First-principles data

mercury zinc sulfide HgZn$_{3}$S$_{4}$ (P3m1, trigonal) by PBEsol (remark: without LO-TO splitting) → highest optical phonon frequency at Γ 338 cm-1